First-principles data

| crystal | symmetry | case | method | remark | result |
|---|---|---|---|---|---|
| reaction [Ge(C6H4O2)(OH)3]⁻ + C6H6O2 ⇌ [Ge(C6H4O2)2(OH)(H2O)]⁻ + H2O in aqueous solution | - | ligand, in any protonation state: catecholate | ωB97M-V/SMD//B3LYP-D4 with no outer waters | not checked against measurements, and ωB97M-V/SMD's mean absolute error on binding constants is 9.3 log units | log10(Keq) at T = 25 °C 1.4; standard reaction free energy ΔG° at 25 °C -8.2 kJ mol⁻¹ |
| Al5Y3O12 garnet | - | point defect Nb(Al), at the 16a Wyckoff position with 6 O nearest neighbours, average distance 1.92 Å | HSE | - | most positive thermodynamically stable charge state 2 e |
| TiN | Fm-3m, cubic | ordered alloy with F on 1 of 8 N sites, neutral Ti8N7F cell of symmetry Fm-3m, in tension along [100], other stresses relaxed | r²SCAN | - | true tensile stress σ at ε = 15% 26.1 GPa; true tensile stress σ at ε = 17.5% 25.7 GPa |
| CCHCO adsorbed on Pt(111) | - | - | rev-vdW-DF2 | this method missed its lab check | ΔE_form with CH4, H2O and H2 gases as the energy reference 3.75 eV |
| wurtzite-type AlN with calcium substituted on 16.7% and silicon on 16.7% of the cation sites | - | -1% biaxially strained (0001) film, disorder represented by a single Al32Ca8Si8N48 SQS, concerted polarization flip through the flat-layered hexagonal structure | r²SCAN+rVV10 | not checked against measurements | ΔEsw (switching barrier) 536.9 meV per formula unit; end-point energy difference of the switching path (final minus initial) at fixed dopant arrangement -9.6 meV per formula unit; ferroelectric polarization Ps along c, half of the total reversal 2P_s 132.1 μC cm⁻² |
| otherwise H-covered Si(110) | - | band of the rock of CH3 bonded to Ge (2 modes per cell) at the reacting site before the step CH3* + H* → CH4(g) (at two bonded surface atoms (Ge-CH3 and Ge-H)), 1.3 nm² cell | GGA-PBEsol | not checked against measurements | infrared band strength per cell for out-of-plane polarisation 0.0 km/mol |
| monoclinic ZrO2(-111) hydroxylated to 4.5 bridged OH groups/nm² | - | surface Zr atom (bonded to 6 O, and to O of the adsorbate; 1.3 Å below the adsorbate-free surface's top heavy atom) beside intact adsorbed H2O2, surface concentration Γ = 0.75 nm⁻² | r²SCAN+rVV10 | at best metastable, as a reacted form is lower; a bond of the surface opens | distance from Zr to its nearest bonded O neighbour 2.04 Å; Zr-O bond length (max) 2.24 Å; surface–adsorbate Zr–O bond length 2.28 Å |
| amorphous Ga-Zn oxide (Ga:Zn = 2:1) | - | Ga atom (bonded to 4 O; 3.61 Å from the defect) at an O vacancy holding one H (charge -1; as H on metal; the missing O was bonded to 2 Ga and 2 Zn; nearest metals Ga at 1.8 Å, Zn at 2.1 Å, Zn at 2.1 Å, Ga at 2.4 Å and Ga at 3.3 Å) | HSE06 on r²SCAN geometries | such values missed their lab check; a learned potential made the glass; metals trap two of the electrons; includes a lasting rearrangement of the glass | ⁷¹Ga quadrupole coupling constant (C_Q) 23.6 MHz |
| amorphous In-Ga oxide (In:Ga = 3:1) | - | O atom (bonded to 3 In and 1 Ga; 2.77 Å from the defect) at an O vacancy holding one H (charge -1; as H on metal; the missing O was bonded to 3 In and 1 Ga; nearest metals In at 2.1 Å, In at 2.2 Å, Ga at 2.5 Å, In at 2.7 Å and In at 3.6 Å) | LAK on r²SCAN geometries | such values missed their lab check; a learned potential made the glass; it may ionize in a larger cell; metals trap two of the electrons, and in HSE06 such forms are almost never as stable as charge +1 | electric quadrupole coupling constant C_Q of the O-17 nucleus 3.76 MHz |
| bare rutile TiO2(110) | - | ordered monolayer of the carboxylic acid C13H26O2 (R-COOH → RCOO* + H*, R = dodecyl, H* on a surface anion) | optB88-vdW on rev-vdW-DF2 geometries | not checked against measurements; sensitive to the slab's thickness; a small difference, which magnifies errors; at one density or more, not every molecule is bonded to the surface; at one density or more, protons moved, so the layer isn't quite the equation's product | differential reaction energy per molecule from 3.49 to 5.23 molecules/nm² (negative = favorable) -2.3 eV |
| amorphous In-Ga-Zn oxide (In:Ga:Zn = 1:2:1) | - | Ga atom (bonded to 4 O; 3.65 Å from the defect) at an O vacancy (charge +2; the missing O was bonded to 1 In, 1 Ga and 1 Zn; nearest metals Zn at 2.5 Å, In at 2.8 Å, Ga at 2.9 Å, Ga at 3.2 Å and Zn at 3.3 Å) | r²SCAN | not checked against measurements; a learned potential made the glass; without the cell's charged background, about 0.2 eV higher per unit of positive charge; with the core hole its sign may differ | ΔEB(Ga 1s, initial state) with respect to the pristine-film Ga average 0.16 eV; initial-state gallium 1s core-electron binding energy minus that of the same atom without the defect 0.40 eV |
| amorphous HfSiO4 | - | reaction Si-O + H2S → Si-SH + H-O of one molecule with one Si-O bond, at one 1.66 Å bond picked as typical, with the attacked Si bonded to 4 O, and the leaving O to 1 Si and 2 Hf at angles of 100° and 101° to the bond | PBE0-D3(BJ) on r²SCAN+rVV10 geometries | barely checked against measurements; a learned potential made the glass; probably about 0.2 eV too low, to judge by coupled cluster on molecules; the search is unsure in glasses with a metal; leaves out any barrier to the bond's final parting; a higher saddle may lie on the way | TS energy (relative to the isolated molecule and bare glass) 1.90 eV; barrier height from the molecule's lowest-energy configuration adjacent to the bond 1.92 eV |
| 4H-SiC | - | P(C)–As(Si), on a hexagonal C lattice site and a quasi-cubic Si lattice site, total spin moment 1 μB in the +1 charge state and 0 μB in the 0 charge state | HISS | one charge is never the lowest (negative U); the same atoms are lower as another defect; such barriers missed their lab check, and real ones can be far lower | Marcus activation energy for electron capture by the defect in charge state +1 0.00 eV; Eb (Marcus), hole capture, q = 0 1.52 eV |
| amorphous multicomponent oxide with In, Ga and Zn cations in a mole ratio of 1:4:1 | - | O atom (bonded to 2 In and 1 Ga; 3.39 Å from the defect) at an O vacancy with one H 3.1 Å away (charge -1; as H on metal; the missing O was bonded to 3 Ga; the metals nearest to the vacant site are Ga at 1.6 Å, Ga at 2.3 Å, Ga at 2.6 Å, Ga at 3.0 Å and Zn at 3.2 Å) | LAK on r²SCAN geometries | such values missed their lab check; a learned potential made the glass; it may ionize in a larger cell; metals trap two of the electrons, and in HSE06 such forms are almost never as stable as charge +1; includes a lasting rearrangement of the glass | electric quadrupole coupling constant C_Q of the O-17 nucleus 5.29 MHz |
| amorphous In-Ga oxide (In:Ga = 1:2) | - | H atom (neighbours In at 1.85 Å (which has 5 O), In at 1.97 Å (6 O); nearest O at 2.45 and 2.48 Å) at interstitial H (charge -1; as H on metal; nearest metals In at 1.8 Å, In at 2.0 Å, Ga at 2.7 Å, Ga at 2.9 Å and Ga at 3.0 Å) | LAK on r²SCAN geometries | such values missed their lab check, which had only other elements; a learned potential made the glass; usually not the lowest form at this charge | ²H quadrupolar coupling constant (C_Q) 0.045 MHz; electric-field-gradient (EFG) asymmetry η 0.56 |
| an extra Ge atom in organosilicate glass (SiCOH) with one methyl group to each Si | - | charge +1, Fermi level at mid-gap, mean over cells' lowest sites | r²SCAN | not checked against measurements; the glass is a bond-switching model | dissolution energy relative to bulk Ge 3.54 eV; insertion energy relative to an isolated Ge atom -0.34 eV |